DFT results

S2Br2 (disulfur dibromide) (space group Aea2) was studied in r2SCAN+rVV10, where its 3p-projected electron count per S site in the occupied bands equals 4.0, its 4p-projected electron count per Br site in the occupied bands equals 5.1 and its Br 4p-band center vs. VBM (occupied states) equals -1.98 eV.
Within r2SCAN, CoGa4Al (space group I4/mcm) is found to have a 3p-projected electron count per Al site in the occupied bands of 2.0 and an occupied Al 3p band centre relative to E_F of -4.52 eV.
MnFe4Ga (space group P-1) was studied in r2SCAN, where its 4p-projected electron count per Ga site in the occupied bands equals 2.9 and its occupied Ga 4p band centre relative to E_F equals -3.73 eV.
Y2Ru3Ir (space group R-3m) was studied in r2SCAN, where its 4d-projected electron count per Y site in the occupied bands equals 2.1, its occupied Y 4d band centre relative to E_F equals -2.40 eV, its 4d-projected electron count per Ru site in the occupied bands equals 7.3, its occupied Ru 4d band centre relative to E_F equals -2.47 eV, its 5d-projected electron count per Ir site in the occupied bands equals 7.9 and its occupied Ir 5d band centre relative to E_F equals -2.88 eV.
Li3Ag4Zn2 (space group P-3m1) was studied in r2SCAN, where its 4d-projected electron count per Ag site in the occupied bands equals 9.9, its occupied Ag 4d band centre relative to E_F equals -5.03 eV, its 3d-projected electron count per Zn site in the occupied bands equals 10 and its occupied Zn 3d band centre relative to E_F equals -7.50 eV.
Within r2SCAN, Zr2Ag3Au2 (space group Cmmm) is found to have a 4d-projected electron count per Zr site in the occupied bands of 3.2, an occupied Zr 4d band centre relative to E_F of -2.08 eV, a 4d-projected electron count per Ag site in the occupied bands of 9.8, an occupied Ag 4d band centre relative to E_F of -4.77 eV, a 5d-projected electron count per Au site in the occupied bands of 9.5 and an occupied Au 5d band centre relative to E_F of -5.28 eV.
Within r2SCAN+rVV10, C15H11NOS2 (space group P-1) is found to have a 2p-projected electron count per C site in the occupied bands of 2.8, a C 2p-band center vs. VBM (occupied states) of -4.61 eV, a 1s-projected electron count per H site in the occupied bands of 0.7, a H 1s-band center vs. VBM (occupied states) of -5.32 eV, a 2p-projected electron count per O site in the occupied bands of 4.5 and an O 2p-band center vs. VBM (occupied states) of -3.82 eV.
Within r2SCAN+U, Zn2Mn3O8 (space group Pmn21) is found to have a 3d-projected electron count per Zn site in the occupied bands of 9.9, a Zn 3d-band center vs. VBM (occupied states) of -4.51 eV, a 3d-projected electron count per Mn site in the occupied bands of 4.8, a Mn 3d-band center vs. VBM (occupied states) of -4.08 eV, a 2p-projected electron count per O site in the occupied bands of 5.0 and an O 2p-band center vs. VBM (occupied states) of -3.23 eV.